Within r2SCAN with HSE06's shift, amorphous Si74Ge10Al8Zn8 oxide (remark: a learned potential made the glass) is found to have a calculated E_g (Tauc) of 5.798 eV and a n (λ = 633 nm) of 1.495. amorphous Ge28As15Se57 was studied in r2SCAN with HSE06's shift (remark: a learned potential made the glass; this method failed a lab check: Tauc gap, between like materials), where its calculated E_g (Tauc) equals 1.421 eV. Within r2SCAN with HSE06's shift, As20Ge44Te36 glass (remark: a learned potential made the glass; this method failed a lab check: Tauc gap, between like materials) is found to have a calculated E_g (Tauc) of 0.438 eV. amorphous Si55Mg40Y5 oxide was studied in r2SCAN with HSE06's shift (remark: a learned potential made the glass), where its calculated E_g (Tauc) equals 6.103 eV and its n (λ = 633 nm) equals 1.602. amorphous Zr64Lu18La13Hf5 oxide was studied in r2SCAN with HSE06's shift (remark: a learned potential made the glass), where its calculated E_g (Tauc) equals 5.188 eV and its n (λ = 633 nm) equals 2.115. amorphous Ta72Ga17Hf11 oxide was studied in r2SCAN with HSE06's shift (remark: a learned potential made the glass), where its calculated E_g (Tauc) equals 4.740 eV and its n (λ = 633 nm) equals 2.042. Within r2SCAN with HSE06's shift, Al0.63Ta0.37O1.87 glass (remark: a learned potential made the glass) is found to have a calculated E_g (Tauc) of 5.069 eV and a n (λ = 633 nm) of 1.843. Within r2SCAN with HSE06's shift, Si0.68Y0.32O1.84 glass (remark: a learned potential made the glass) is found to have a calculated E_g (Tauc) of 6.549 eV and a n (λ = 633 nm) of 1.659.